Calculated properties

## tetragonal Ta4NbC4 (I4/m, No. 87), point defect S_C, on 1 of 16 sublattice sites
SOGGA results
electronic density of states near the Fermi level (within about 0.4 eV): 0.362 states/eV per atom

## orthorhombic Ta6Mo5Co (Immm, No. 71), point defect C_i^{0}, 24-site supercell
r2SCAN+rVV10 results
electronic density of states near the Fermi level (within about 0.4 eV): 0.560 states/eV per atom

## monoclinic MgHf3ZrN5 (Cm, No. 8)
DFT (PBEsol) results
electronic density of states near the Fermi level (within about 0.4 eV): 0.209 states/eV per atom
ΔE_mix vs. I4/m MgHf4N5 and I4/m MgZr4N5: -1.123 meV atom⁻¹

## rhombohedral Sc4AgCu2Al (R-3m, No. 166)
HSE06 hybrid DFT results
electronic density of states near the Fermi level (within about 0.4 eV): 0.559 states/eV per atom

## trigonal PtSeTe (P3m1, No. 156), point defect Pt_Se^{0}, 27-site supercell
rev-vdW-DF2 results
electronic density of states near the Fermi level (within about 0.4 eV): 0.327 states/eV per atom

## hexagonal Ta3S4 (P63/m, No. 176)
HSE06 hybrid DFT results
electronic density of states near the Fermi level (within about 0.4 eV): 0.275 states/eV per atom

## monoclinic Ta5Mo (C2/m, No. 12)
r2SCAN+D3(BJ)-ATM results
electronic density of states near the Fermi level (within about 0.4 eV): 1.047 states/eV per atom

## orthorhombic Sr2Pd4Zn5 (Fmmm, No. 69), point defect V_Zn^{0} (site 3 of 3), 33-site supercell
r2SCAN meta-GGA results
electronic density of states near the Fermi level (within about 0.4 eV): 0.306 states/eV per atom

## monoclinic FeCo4Ni3 (Pm, No. 6)
DFT (PBEsol) results
electronic density of states near the Fermi level (within about 0.4 eV): 1.133 states/eV per atom
spin polarisation of the electronic states near the Fermi level: -58.29 %
maximum local spin moment: 2.461 μ_B

## hexagonal Th7Te12 (P-6, No. 174)
r2SCAN-L results
electronic density of states near the Fermi level (within about 0.4 eV): 0.473 states/eV per atom

## Zr2Ti3VC6 (P4/mmm), Nb substituting for Ti (site 2 of 2), 1 in 12
DFT (PBEsol) results
electronic density of states near the Fermi level (within about 0.4 eV): 0.293 states/eV per atom

## tetragonal Sr2MgIn3Al4 (P-4m2, No. 115), point defect Cd_Al (site 1 of 3), on 1 of 16 sublattice sites
r2SCAN meta-GGA results
electronic density of states near the Fermi level (within about 0.4 eV): 0.248 states/eV per atom

## tetragonal BaLa3Ag4 (P4/mmm, No. 123), point defect Mg_Ag, on 1 of 16 sublattice sites
HSE06 hybrid DFT results
electronic density of states near the Fermi level (within about 0.4 eV): 0.742 states/eV per atom

## rhombohedral Ta2V3Mo (R-3m, No. 166), point defect Mo_V^{0}, 24-site supercell
DFT (PBEsol) results
electronic density of states near the Fermi level (within about 0.4 eV): 0.627 states/eV per atom

## α-Sn (Fd-3m)
HISS results
electronic density of states near the Fermi level (within about 0.4 eV): 0.025 states/eV per atom

## tetragonal AuZn4Ga (P4/mmm, No. 123)
HISS results
electronic density of states near the Fermi level (within about 0.4 eV): 0.168 states/eV per atom

## tetragonal BaMg4GeSi2 (P4/mmm, No. 123), point defect Mg_Si^{0}, 32-site supercell
DFT-LDA results
electronic density of states near the Fermi level (within about 0.4 eV): 0.216 states/eV per atom

## tetragonal Hf2NbGe2 (P4/mbm, No. 127)
optB88-vdW results
electronic density of states near the Fermi level (within about 0.4 eV): 0.501 states/eV per atom

## orthorhombic Ag2In (Pnma, No. 62), point defect In_Ag^{0} (site 1 of 2), 24-site supercell
DFT (PBEsol) results
electronic density of states near the Fermi level (within about 0.4 eV): 0.301 states/eV per atom

## Y2TiPt3Al4 (P-4m2), neutral Al vacancy (site 3 of 3), 30-atom cell
DFT (PBEsol) results
electronic density of states near the Fermi level (within about 0.4 eV): 0.713 states/eV per atom

## tetragonal Mg2Rh5AlB2 (P4/mbm, No. 127), point defect Ni_Rh (4-fold site), 5% Ni doping
HSE06 hybrid DFT results
remark: doubtful: differences from other cells or methods may come from unequal k-meshes, smearings or other settings
electronic density of states near the Fermi level (within about 0.4 eV): 0.214 states/eV per atom

## hexagonal SrPdSb (P63/mmc, No. 194)
TM results
electronic density of states near the Fermi level (within about 0.4 eV): 0.600 states/eV per atom

## tetragonal NbPt9Zn2 (P4/mmm, No. 123)
DFT (PBEsol) results
electronic density of states near the Fermi level (within about 0.4 eV): 0.598 states/eV per atom

## tetragonal Cu2Sn (P4/nmm, No. 129), point defect As_Sn, on 1 of 8 sublattice sites
SG4 results
electronic density of states near the Fermi level (within about 0.4 eV): 0.317 states/eV per atom